Simulation summary

Q: What does r2SCAN give for BaAuSi2P3 (P2_1/m)?
A: The energy of formation is -0.56 eV/atom.

Q: What does HSE06 give for K6Cu2IBr3 (C2)?
A: The energy of formation is -1.07 eV/atom.

Task: estimate the HSE06 result for Cu3In4 (Cmmm) (remark: doubtful: it includes the strain energy of another functional's geometry).
Answer: energy of formation 0.02 eV/atom

Q: What does LDA give for Si2TeS3 (C2)?
A: The energy of formation is -0.53 eV/atom.

Q: What does HSE06 give for BaAuP (P63/mmc)?
A: The energy of formation is -0.98 eV/atom.

Q: What does LDA give for Al5Sb3Se3 (Pmm2)?
A: The energy of formation is -0.40 eV/atom.

Task: estimate the optB88-vdW result for InGa3AsSb3 (Cm) (remark: doubtful: it includes the strain energy of another functional's geometry).
Answer: energy of formation 0.06 eV/atom

Q: What does r2SCAN give for BaMg4Ge2Si (P4/mmm)?
A: The energy of formation is -0.43 eV/atom.

Task: estimate the r2SCAN result for Rh2NiZn4 (I4/mmm).
Answer: energy of formation -0.36 eV/atom

Q: What does LDA give for PdAg3 (I4/mmm)?
A: The energy of formation is -0.05 eV/atom.

Task: estimate the PET-OMAD-S (machine-learned potential) result for Y2IrIn (P4/mmm).
Answer: energy of formation -0.69 eV/atom

Task: estimate the HSE06 result for In2GaP2As (Cm) (remark: doubtful: it includes the strain energy of another functional's geometry).
Answer: energy of formation -0.38 eV/atom

Q: What does HSE06 give for InGaPAs (P2221) (remark: doubtful: it includes the strain energy of another functional's geometry)?
A: The energy of formation is -0.39 eV/atom.

Q: What does PBEsol give for ZnIn6SiN8 (P-42m)?
A: The energy of formation is -0.14 eV/atom.

Task: estimate the PBEsol result for TaNb2Sb3 (Imm2).
Answer: energy of formation -0.15 eV/atom

Task: estimate the PET-MAD-S 1.6 (machine-learned potential) result for ordered Sr0.5Ca0.5Cl2 (Cmmm).
Answer: energy of formation -2.78 eV/atom